a mean-field microkinetic model on RPBE//rev-vdW-DF2 (worse than guessing on published processes) predicts that the thermal ALD cycle IrCl3 / purge / (CH3)3CNH2 / purge for Ir on Ir(111) (doses: 10 Pa for 2 s then 100 Pa for 10 s, with 5 s purges) (remark: this model missed its lab check; unlimited, CVD-like growth from an endless supply of gas, with solid C favoured) has a net Ir loading per cycle at T = 400 °C of 840 atoms/nm².